First-principles data

r2SCAN on r2SCAN+rVV10 geometries predicts that a Zr atom (in C9H17N2Zr; bonded to 2 N and 5 C, and to Si of the surface) of the adsorbed product of the step Si-H* + ZrCp(NMe2)3 → Si-Zr(C5H5)(NMe2)2* + HNMe2 on (2×1)-reconstructed Si(100) surface with each dimer atom capped by one H (areal coverage of 0.85 per square nanometer) (remark: the product may have lower forms) has a Bader charge of Zr (ground state) of 2.11 e, a Bader charge of Zr (with the core hole, counting its charge) of 1.87 e and an adsorbate's gain of Bader electrons with the core hole (which overstates the charge transfer) of 0.44.
DFT (r2SCAN) predicts that a Zr atom (bonded to 7 O at 2.04 to 2.49 Å; 2.9 Å from the defect's centre; 2.4 Å into the orthorhombic Hf0.5Zr0.5O2 from the electrode's outer plane that the polarization points towards) at a W vacancy (in the electrode's outer plane that the polarization points towards) in a stack of orthorhombic Hf0.5Zr0.5O2 between W(001) electrodes with 6.0 more O per nm² (remark: one small model of the interface; the stack has a lower, rebuilt form; includes a wider rearrangement of the stack; atoms move off their sites) has a Bader charge of Zr (ground state) of 2.66 e and a gain of electrons on the atom with a core hole (in the bands within about 1 eV of the Fermi level) of 0.92.
r2SCAN on r2SCAN+rVV10 geometries predicts that a Zr atom (in C11H24N3Zr; bonded to 3 N and 5 C, and to O of the surface) of reacted ZrCp(NMe2)3 (turned into C11H24N3Zr (with H from the slab, on O)) on β-Si<sub>3</sub>N<sub>4</sub>(0001) termination carrying 6.0 OH + 6.0 NH per nm² (areal coverage of 0.67 per square nanometer) (remark: the surface is metastable, as it has a lower form; other products may be lower) has a Bader charge of Zr (ground state) of 2.33 e, a Bader charge of Zr (with the core hole, counting its charge) of 2.21 e and an adsorbate's gain of Bader electrons with the core hole (which overstates the charge transfer) of 0.14.
r2SCAN on r2SCAN+rVV10 geometries predicts that a surface Zr atom (bonded to 6 O, and to O of the adsorbate; 1.6 Å below the adsorbate-free surface's top heavy atom) beside intact adsorbed N2O on hydroxylated monoclinic ZrO<sub>2</sub> (-111) facet with 4.5 μ-OH groups per nm² (areal coverage of 0.75 per square nanometer) has a Bader charge of Zr (ground state) of 2.63 e and a Bader charge of Zr (with the core hole, counting its charge) of 2.69 e.
DFT (r2SCAN) predicts that Zr<sub>Ga</sub>–Li<sub>Ga</sub> in β-gallium oxide (space group C2/m, no. 12) (charge -1, on the Ga site with 6 O at 1.94 to 2.07 Å, atom: Zr with 6 O at 1.94 to 2.28 Å, part of the defect) has a Bader charge of Zr (ground state) of 2.65 e.
DFT (r2SCAN) gives an Zr atom inserted into amorphous Ru<sub>46</sub>W<sub>28</sub>N<sub>26</sub> (largest interstitial voids as initial sites, relaxed, arithmetic mean over sites) (remark: a learned potential made the glass) a Bader charge of Zr (at rest) of 1.97 e, a Bader volume of Zr (at rest) of 11.8 Å³, a magnetic moment of Zr (at rest) of 0 μB and a distance from Zr to its nearest atom (at rest) of 2.18 Å.
DFT (r2SCAN) predicts that v<sub>Zr</sub>–Ta<sub>Hf</sub> in HZO (HfZrO<sub>4</sub>) (space group Pc, no. 7) (polar orthorhombic phase, Hf and Zr in alternate (001) planes, charge -1, atom: Zr with 6 O at 2.00 to 2.27 Å, 3.8 Å from the defect) has a Bader charge of Zr (ground state) of 2.63 e and a change in the Bader charge of Zr (from the perfect crystal) of -0.04 e.